DFT results

r²SCAN run on hexagonal Ba3MgTiWO9 (P63mc) finished: wavenumber ν̃ of the most intense IR line = 666 cm^-1, integrated intensity of the strongest infrared absorption band = 2972 km/mol, total intensity of the IR-active modes = 13375 km/mol, highest infrared-active longitudinal optical mode frequency = 826 cm^-1
HSE run on monoclinic Tl2Nb3Br9 (C2/m) finished: electronic dielectric constant = 5.37, real part of the refractive index = 2.32, Δn = 0.010, below-bandgap Fresnel reflectance = 0.158, electronic polarizability = 56.8 Å³ per formula unit
r²SCAN+rVV10 run on orthorhombic HgCd2SeS2 (Cmc21), at 300 K finished: Λ_median of heat-carrying phonons = 8.1 nm, thermal-conductivity-weighted median phonon group velocity = 1.3 km/s, median phonon scattering time for heat-carrying modes = 6.1 ps
r²SCAN run on orthorhombic perovskite SrNbO3, at 300 K finished: percentage ratio of third-order to harmonic forces under classical thermal sampling = 14, percentage contribution of four-phonon processes to the scattering of heat-carrying phonons = 12, Wigner coherence term as a percentage of total κL = 11